Calculated properties

Ge2As2Te5 in P-3m1 was studied in vdW-DF-cx, where its calculated band gap equals 0.23 eV.